Calculated properties

B3LYP gives Ag2ZnSnTe4 (I-4) a calculated bandgap energy of 1.00 eV.
PBEsol gives ordered Cs₀.₅Na₀.₅I (P4/nmm) (remark: without LO-TO splitting) an ω_max(Γ) of 184 cm⁻¹.
PET-OMAD-S (machine-learned potential) predicts that intermetallic TiAgAl₂ (P6̄m2) has a bulk elastic modulus of 91 GPa.
LDA gives LuTi2Al3Ga (Fmm2) an electronic density of states near the Fermi level (within about 0.4 eV) of 0.903 states/eV per atom.
HSE06 predicts that LaPt3Al2 (P6/mmm) has a cell volume per atom of 18.1 Å³ per atom.
r2SCAN gives intermetallic PdIn (Pm3̄m) (-2% biaxial strain in the (111) plane) a lowest ω_opt(Γ) (< 0 if imaginary) of 126.6 cm⁻¹.
HSE06 gives Ga5PAs4 (I-4) a cell volume per atom of 22.4 Å³ per atom.
Stillinger-Weber (force field) predicts that Cd3HgZn3Se7 (R3m) has a bulk elastic modulus of 59 GPa.
PBEsol predicts that intermetallic Ba₃Zn (P4/mmm) has a cell volume per atom of 44.3 Å³ per atom.
LDA predicts that 10H-silicon carbide (P3m1) has a calculated lowest direct bandgap of 3.147 eV. Experimentally, SiC (3C, F-43m) has a smallest direct gap of 6.0 eV (298 K).
PBEsol predicts that intermetallic LiTiPdGa (F4̄3m) has an effective mass of electrons of 2.44 m_0.
PBEsol gives intermetallic Ti₄PtLi (P4/mmm) (-2.4% biaxial strain in the (110) plane, other dimensions held) a lowest ω_opt(Γ) (< 0 if imaginary) of 115.6 cm⁻¹.